Sb2S3, sheet
functional: PBE0@PBE
calculated band gap E<sub>g</sub>: 2.47 eV